Simulation summary

AlIr2LaB (Cmcm) was studied in r²SCAN, where its intensity reflection coefficient at 450 nm equals 46 %, its intensity reflection coefficient at 550 nm equals 46 %, its intensity reflection coefficient at 633 nm equals 49 % and its intensity reflection coefficient at 650 nm equals 51 %.